Calculated properties

| Crystal | Symmetry | Theory | Result |
|---|---|---|---|
| C6H4Cl8N2P4 | No. 14 | r2SCAN+rVV10 shifted to the HSE06 gap | photon energy hν at the 1 per micron onset of direct absorption 4.35 eV; calculated optical absorption onset relative to Eg 0.09 eV; photon energy hν at the 10 per micron onset of direct absorption 4.65 eV; direct optical absorption coefficient α at λ = 589 nm 0.00 per μm; theoretical maximum power conversion efficiency of a 0.5 μm thick solar cell from direct absorption 0.0 % |
| Sr2MgCu | Amm2 | DFT (r2SCAN) | NN Mg–Cu separation 2.68 angstrom; NN Sr–Mg separation 3.41 angstrom; NN Sr–Cu separation 3.47 angstrom |
| sodium thallium silver selenide (NaTl2AgSe2) | No. 72 | r2SCAN+rVV10 | Vzz(Ag) 0.59 ×10²¹ V/m²; EFG asymmetry parameter η at the Ag site 0.94; Vzz(Se) 9.31 ×10²¹ V/m²; EFG asymmetry parameter η at the Se site 0.81 |
| Ti4CuGa3 intermetallic | No. 123 | DFT (r2SCAN) | net spin moment 0.00 μB/atom |
| Sc6PdC4 | Cmcm | DFT (r2SCAN) | bare Drude plasma energy 2.26 eV; minimum unscreened plasma energy over polarizations 0.15 eV; energy of the lowest plasmon mode 12.16 eV; solar absorptance at zero transmittance 53 %; visible transmittance T_vis at a film thickness of 10 nm 28 %; hyperbolic bandwidth 0.32 eV |
| strontium ruthenium oxide (Sr16Ru15O48) | No. 2 | hybrid DFT (HSE06) | calculated spin-resolved band gap (one channel) 1.43 eV |
| Ti4Zn2In5 intermetallic | No. 10 | DFT (r2SCAN) | average volume per atom 18.6 Å3/atom |
| Mg2AlSi2 | P4/mbm | DFT (r2SCAN) | ε″ (interband, 3 eV) 26; ε″ (interband, 5 eV) 6.7 |
| strontium telluride (Sr4Te3) | No. 166 | r2SCAN+rVV10 | calculated bandgap 0.00 eV |
| cesium lead tin sulfide (Cs2PbSn2S4) | No. 12 | r2SCAN+rVV10 | energy above the convex hull 38 meV atom⁻¹; crystal binding energy relative to isolated atoms 3.54 eV/atom; D_calc 4.97 g/cm^3; ΔEf with SOC -0.858 eV/atom |
| YU2N2S3 | No. 139 | DFT (r2SCAN) | net spin moment 0.36 μB/atom |
| Y8CAs4S3 | No. 166 | DFT (r2SCAN) | average volume per atom 22.3 Å3/atom |